compound; case; method; remark; result
Al0.75Sc0.25N (wurtzite), Gd content 8.33% of cation sites; stress-free, one quasi-random Al32Sc12Gd4N48 cell, lowest unconstrained path found for polarization reversal in 48 formula units; r2SCAN+rVV10; 4f levels left out; "cell volume per cation at the saddle point 23.90 Å^3; c/a ratio at the saddle point 1.524; calculated band-gap energy (at the transition state) 3.06 eV"
NaCl-type AlN with Cr substituting 41.7% of the cations; stress-free, one quasi-random Al28Cr20N48 cell; r2SCAN+rVV10; an electronic state is unsure; "crystal volume per cation-sublattice site 17.20 Å^3; total magnetization of the cell, spin only, initialized ferromagnetically 60 μB"
cubic zinc-blende AlN with 12.5% of the cations substituted by Zn and 12.5% by Si; stress-free, one quasi-random Al36Zn6Si6N48 cell; r2SCAN+rVV10; -; crystal volume per cation-sublattice site 20.75 Å^3
Al0.67Sc0.33N (wurtzite), Y content 8.33% of cation sites; (0001) film at +1% biaxial strain, one quasi-random Al28Sc16Y4N48 cell, uniform polarization reversal through the layered hexagonal structure; r2SCAN+rVV10; -; "cell volume per cation at the saddle point 22.11 Å^3; c/a ratio at the saddle point 1.346; calculated band-gap energy (at the transition state) 1.46 eV"